Calculations on monoclinic S4 Se2 Sn3 (C2/m) with PBEsol+D3(BJ) yield a calculated smallest direct gap of 1.025 eV.

With LAK, we obtain for orthorhombic In1 Si1 Te4 Tl1 Zn1 (I222) (+1% [100] uniaxial strain) a calculated smallest direct gap of 0.643 eV.